Calculated properties

r2SCAN on HSE06 geometries gives tantalum at an interstitial site (Ta_i) in monoclinic HfO2 (space group P2_1/c) (charge 0, spin 1/2, about C1 symmetry, nucleus: Hf with 7 O at 2.04 to 2.26 Å, 3.78 Å from the atom with the most spin) (remark: hardly checked against measurements for such a metal; the orbital term is left out, and may be large; the isotropic part lacks core polarization) an isotropic ¹⁷⁷Hf hyperfine coupling a of 9.21 MHz and an axial ¹⁷⁷Hf hyperfine coupling b (A∥ = a + 2b) of 0.29 MHz.